Simulation summary

In3Na3O8Sn (R-3m); r2SCAN meta-GGA; quadrupole coupling size (In): 133 MHz; highest NQR line (In): 22.2 MHz; field gradient Vzz (Sn): 5.45 ×10²¹ V/m²; field gradient's asymmetry (Sn): 0.00
CuNiS4 (C2/c); r2SCAN+rVV10; formation energy: -0.19 eV/atom
TiGa3 (Pm-3m); r2SCAN meta-GGA; states at the Fermi level per eV per atom of its element (Ti 3d): 1.21; states at the Fermi level per eV per atom of its element (Ga 4s): 0.12; states at the Fermi level per eV per atom of its element (Ga 4p): 0.20
C12H8N4Nd2O14 (C2/c); r2SCAN+rVV10; electron mass (at 9° from c): 8.6 m_e; electron mass (at 9° from the normal to the bc plane): 22 m_e; electron mass (along b): 22 m_e